First-principles data

Within AMSET (on r2SCAN's bands), SiTeS in Cc, No. 9 (light: 450, lifetime: 1, gap: HSE06, bands: semilocal) is found to have an electron drift mobility in the PV cell of 61.9 cm2/V·s and a hole mobility (μ_h) of the cell's absorber of 49.6 cm2/V·s.

Cd3BeTe4 in I-42m, No. 121 (light: lamp, lifetime: 1, gap: HSE06, bands: semilocal) was studied in AMSET (on r2SCAN's bands), where its electron drift mobility in the PV cell equals 418.6 cm2/V·s and its hole mobility (μ_h) of the cell's absorber equals 49.4 cm2/V·s.